Task: estimate the DFT-r2SCAN result for a neutral native nitrogen interstitial (N_{i}) in ordered In0.5Al0.5N in Pmn21, No. 31 (32-atom cell).
Answer: total spin moment per cell 1 μB and maximum site-projected spin moment 0.339 μB